Relaxed structures from a DFT study of Sn on Ge's site next to interstitial F in Ge (Fd-3m); at the measured lattice

They can include metastable forms, forms that only their symmetry keeps from distorting, and reference structures, such as a clean host or a free molecule. Many lattices were held, and may come from another functional. Learned potentials proposed many of the starting structures, and made any amorphous part.

A supercell with the defect (1 F, 215 Ge and 1 Sn atoms, charge +1), relaxed in r2SCAN:
217
Lattice="-16.9712 0.0001 0 -0.0001 16.9732 0 0 0 -16.9735" pbc="T T T"
F -0.473 11.544 -16.853
Ge -16.26 0.723 -16.258
Ge -10.572 0.74 -16.256
Ge -4.96 0.715 -16.265
Ge -13.425 3.532 -16.265
Ge -7.785 3.52 -16.262
Ge -2.132 3.526 -16.264
Ge -16.265 6.34 -16.266
Ge -10.589 6.347 -16.262
Ge -5.012 6.308 -16.259
Ge -2.244 9.052 -16.269
Ge -13.383 9.155 -16.28
Ge -7.782 9.184 -16.267
Ge -10.589 12.027 -16.263
Ge -4.965 12.014 -16.274
Ge -13.351 14.936 -16.26
Ge -7.77 14.855 -16.266
Ge -2.123 14.87 -16.271
Sn -15.846 12.428 -15.858
Ge -3.548 4.939 -14.853
Ge -0.707 7.756 -14.862
Ge -3.531 10.613 -14.874
Ge -6.361 13.439 -14.851
Ge -3.547 16.276 -14.858
Ge -12.006 2.134 -14.844
Ge -6.367 2.122 -14.848
Ge -0.709 2.131 -14.841
Ge -14.841 4.939 -14.848
Ge -9.177 4.945 -14.848
Ge -11.992 7.753 -14.847
Ge -6.366 7.78 -14.848
Ge -9.181 10.607 -14.848
Ge -12.001 13.444 -14.847
Ge -14.837 16.294 -14.841
Ge -9.178 16.273 -14.85
Ge -14.699 10.462 -14.705
Ge -0.773 13.648 -14.639
Ge -13.422 0.724 -13.426
Ge -7.772 0.707 -13.427
Ge -2.13 0.716 -13.432
Ge -16.264 3.539 -13.424
Ge -10.599 3.545 -13.427
Ge -4.963 3.535 -13.43
Ge -13.431 6.357 -13.435
Ge -7.78 6.368 -13.43
Ge -2.133 6.353 -13.437
Ge -16.292 9.16 -13.4
Ge -10.597 9.193 -13.432
Ge -4.936 9.196 -13.443
Ge -13.369 12.028 -13.365
Ge -7.771 12.023 -13.433
Ge -2.125 12.017 -13.416
Ge -4.945 14.849 -13.438
Ge -10.594 14.86 -13.429
Ge -16.242 14.988 -13.299
Ge -14.841 2.136 -12.011
Ge -9.185 2.126 -12.02
Ge -3.547 2.125 -12.023
Ge -0.712 4.949 -12.017
Ge -12.012 4.958 -12.013
Ge -6.37 4.953 -12.022
Ge -14.853 7.755 -12.012
Ge -9.19 7.779 -12.016
Ge -3.534 7.778 -12.026
Ge -11.973 10.603 -11.974
Ge -6.354 10.609 -12.028
Ge -0.705 10.614 -12.003
Ge -14.841 13.45 -11.995
Ge -9.178 13.444 -12.018
Ge -3.548 13.433 -12.011
Ge -12.009 16.277 -12.016
Ge -6.354 16.267 -12.023
Ge -0.72 16.359 -11.933
Ge -10.598 0.716 -10.6
Ge -4.953 0.709 -10.606
Ge -13.429 3.546 -10.598
Ge -7.78 3.539 -10.604
Ge -2.13 3.531 -10.608
Ge -16.266 6.35 -10.596
Ge -10.608 6.373 -10.599
Ge -4.954 6.361 -10.615
Ge -13.444 9.19 -10.608
Ge -7.77 9.192 -10.615
Ge -2.126 9.185 -10.602
Ge -16.262 12.029 -10.59
Ge -10.58 12.032 -10.584
Ge -4.962 12.023 -10.597
Ge -13.421 14.863 -10.592
Ge -7.771 14.861 -10.606
Ge -2.128 14.857 -10.6
Ge -16.254 0.765 -10.55
Ge -12.014 2.13 -9.19
Ge -6.368 2.122 -9.197
Ge -0.715 2.154 -9.161
Ge -14.849 4.949 -9.18
Ge -3.546 4.944 -9.204
Ge -9.197 4.951 -9.195
Ge -12.03 7.781 -9.192
Ge -6.369 7.77 -9.203
Ge -0.708 7.771 -9.193
Ge -14.845 10.608 -9.188
Ge -9.181 10.602 -9.195
Ge -3.544 10.603 -9.198
Ge -12.006 13.446 -9.184
Ge -6.368 13.444 -9.191
Ge -0.709 13.45 -9.186
Ge -14.841 16.28 -9.182
Ge -9.184 16.273 -9.192
Ge -3.544 16.27 -9.193
Ge -13.427 0.718 -7.771
Ge -7.778 0.712 -7.776
Ge -2.128 0.704 -7.779
Ge -10.608 3.542 -7.774
Ge -4.957 3.529 -7.783
Ge -16.268 3.551 -7.76
Ge -13.442 6.37 -7.772
Ge -7.785 6.36 -7.784
Ge -2.133 6.354 -7.791
Ge -16.268 9.19 -7.782
Ge -10.611 9.192 -7.787
Ge -4.961 9.184 -7.789
Ge -13.426 12.025 -7.782
Ge -7.79 12.026 -7.794
Ge -2.134 12.023 -7.788
Ge -16.262 14.863 -7.776
Ge -10.598 14.861 -7.772
Ge -4.958 14.86 -7.78
Ge -14.846 2.136 -6.367
Ge -9.195 2.125 -6.368
Ge -3.545 2.112 -6.371
Ge -6.373 4.942 -6.374
Ge -12.027 4.955 -6.367
Ge -0.724 4.951 -6.365
Ge -14.852 7.788 -6.361
Ge -9.204 7.773 -6.375
Ge -3.546 7.764 -6.381
Ge -12.01 10.616 -6.371
Ge -6.399 10.598 -6.402
Ge -0.717 10.607 -6.38
Ge -14.841 13.444 -6.376
Ge -9.178 13.445 -6.37
Ge -3.546 13.438 -6.377
Ge -12.01 16.279 -6.362
Ge -6.365 16.272 -6.365
Ge -0.71 16.27 -6.366
Ge -16.264 0.718 -4.964
Ge -7.784 3.53 -4.953
Ge -2.132 3.523 -4.957
Ge -16.267 6.351 -4.965
Ge -10.615 6.361 -4.954
Ge -4.96 6.352 -4.96
Ge -13.426 9.198 -4.953
Ge -7.792 9.184 -4.965
Ge -2.137 9.183 -4.977
Ge -16.266 12.023 -4.974
Ge -10.59 12.028 -4.965
Ge -5.019 12.033 -5.012
Ge -2.126 14.845 -4.956
Ge -13.429 14.854 -4.959
Ge -10.607 0.72 -4.944
Ge -4.949 0.699 -4.948
Ge -13.441 3.547 -4.948
Ge -7.777 14.863 -4.948
Ge -6.387 7.761 -3.554
Ge -0.726 7.751 -3.568
Ge -14.845 10.627 -3.555
Ge -9.19 10.608 -3.55
Ge -3.646 10.578 -3.647
Ge -11.992 13.447 -3.561
Ge -0.704 13.422 -3.551
Ge -14.851 16.276 -3.56
Ge -12.029 2.13 -3.54
Ge -6.365 2.115 -3.545
Ge -0.707 2.121 -3.544
Ge -9.203 4.943 -3.544
Ge -3.546 4.936 -3.549
Ge -14.855 4.955 -3.532
Ge -12.018 7.782 -3.536
Ge -6.368 13.446 -3.537
Ge -9.187 16.28 -3.54
Ge -3.53 16.26 -3.537
Ge -2.259 12.008 -2.276
Ge -16.223 9.142 -2.174
Ge -13.385 12.014 -2.155
Ge -13.44 0.71 -2.127
Ge -7.768 0.703 -2.12
Ge -2.122 0.707 -2.126
Ge -16.268 3.531 -2.124
Ge -10.609 3.529 -2.122
Ge -4.959 3.524 -2.126
Ge -7.791 6.348 -2.129
Ge -2.136 6.341 -2.131
Ge -13.428 6.361 -2.121
Ge -10.594 9.188 -2.126
Ge -4.986 9.173 -2.14
Ge -7.783 12.021 -2.131
Ge -4.935 14.843 -2.117
Ge -16.282 14.883 -2.147
Ge -10.594 14.862 -2.124
Ge -1.108 10.242 -1.078
Ge -14.681 13.594 -0.839
Ge -14.843 2.128 -0.709
Ge -9.177 2.128 -0.714
Ge -3.541 2.117 -0.712
Ge -12.011 4.948 -0.705
Ge -6.396 4.917 -0.717
Ge -0.716 4.938 -0.711
Ge -3.634 7.682 -0.733
Ge -14.846 7.76 -0.693
Ge -9.188 7.767 -0.71
Ge -11.996 10.611 -0.706
Ge -6.376 10.602 -0.717
Ge -9.181 13.446 -0.712
Ge -3.528 13.411 -0.705
Ge -11.963 16.328 -0.715
Ge -6.352 16.262 -0.709
Ge -0.701 16.285 -0.701
